First-principles data

Li2ZnBe3B2O8 (space group P-4)
functional: DFT (r2SCAN)
bulk modulus: 194 GPa